DFT results

TiMnAs2 (space group P-3m1, no. 164) was studied in r2SCAN, where its average volume per atom equals 17 Å³/atom.

Within r2SCAN, KPt2Ge2 (space group I4/mmm, no. 139) is found to have an average volume per atom of 23 Å³/atom.